Simulation summary

CH3CH2CHC adsorbate on Rh(211)
functional: rev-vdW-DF2
shortest adsorbate-to-substrate C–Rh bond distance: 2.00 angstrom
longest C–C bond in the adsorbed species: 1.53 angstrom